Computed values

- B$_5$HfNbSnTi (P-6m2): r2SCAN meta-GGA Wulff shape flatness 12.97, relative area of the most exposed facet family in the Wulff construction 86 %, weighted surface energy γ̄ (Wulff shape) 0.49 J/m2
- Ba3VO5 (P4/mmm): r2SCAN meta-GGA Wulff shape flatness 1.46, elongation ratio of the Wulff shape 1
- Cr$_2$N$_6$Sr$_5$ (C2/c): r2SCAN meta-GGA Wulff shape flatness 1.16, weighted surface energy γ̄ (Wulff shape) 0.72 J/m2
- RbKTi₄W₁₀Bi₂ (No. 129): r²SCAN+rVV10 Wulff shape flatness 13.30, weighted surface energy γ̄ (Wulff shape) 0.39 J/m2, sphericity of the Wulff shape 0.38
- sodium disilicate (Pbcn): r2SCAN meta-GGA Wulff shape flatness 2.54, relative area of the most exposed facet family in the Wulff construction 58 %, weighted surface energy γ̄ (Wulff shape) 0.76 J/m2, formation energy of a 5 nm nanoparticle -2.623 eV per atom
- Ba$_2$NbO$_{14}$Re$_2$V (R3): r2SCAN meta-GGA Wulff shape flatness 1
- Mn$_3$O$_{12}$Ra$_2$Rb$_2$Te (P-3m1): r²SCAN+U Wulff shape flatness 1
- Bi$_4$KSb$_8$Sn$_2$Ti$_{12}$ (P6/mmm): r²SCAN+rVV10 Wulff shape flatness 4.19, weighted surface energy γ̄ (Wulff shape) 0.52 J/m2, formation energy of a 5 nm nanoparticle -0.320 eV per atom
- CsCuS$_2$SeTi (Cmc2$_1$): r²SCAN+rVV10 Wulff shape flatness 1.06, weighted surface energy γ̄ (Wulff shape) 0.48 J/m2
- KCa2Ta3O10 (P-1): r2SCAN meta-GGA Wulff shape flatness 3.19, relative area of the most exposed facet family in the Wulff construction 66 %, weighted surface energy γ̄ (Wulff shape) 0.61 J/m2, formation energy of a 5 nm nanoparticle -3.091 eV per atom
- β′-molybdenum trioxide: r2SCAN meta-GGA Wulff shape flatness 1.01, relative area of the most exposed facet family in the Wulff construction 40 %, weighted surface energy γ̄ (Wulff shape) 0.35 J/m2
- Ba$_2$Ge$_3$Si (Pnma): r²SCAN+rVV10 Wulff shape flatness 1, relative area of the most exposed facet family in the Wulff construction 24 %, weighted surface energy γ̄ (Wulff shape) 0.63 J/m2, formation energy of a 5 nm nanoparticle -0.443 eV per atom, sphericity of the Wulff shape 0.95